Sn4Se5S3 (Cm), +1.5% uniaxial strain along [001] by PBE+D3(BJ) (remark: without LO-TO splitting) → highest-frequency Γ mode without LO–TO splitting 296 cm^-1
RbPbI₂Br (Pmmm, orthorhombic) by PBEsol+D3(BJ) → mh* (harmonic average over directions) 0.339 mₑ